First-principles data

## wurtzite AlN (space group P63mc), Co on Al's site, charge +1, spin 5/2, about C3v symmetry, nucleus: Al with 4 N at 1.89 Å, 4.99 Å from the atom with the most spin
PBEsol on HSE06 geometries results
remark: the isotropic part lacks core polarization
a_iso(²⁷Al): 0.15 MHz
²⁷Al dipolar hyperfine coupling b (A∥ = a_iso + 2b): 0.16 MHz

## sapphire (Al₂O₃), Pt atom occupying an Al lattice site, charge 0, spin 1/2, about C1 symmetry, nucleus: Al with 6 O at 1.84 to 1.99 Å, 2.81 Å from the atom with the most spin
HSE06 results
remark: the isotropic part lacks core polarization
a_iso(²⁷Al): -5.68 MHz
²⁷Al dipolar hyperfine coupling b (A∥ = a_iso + 2b): 0.59 MHz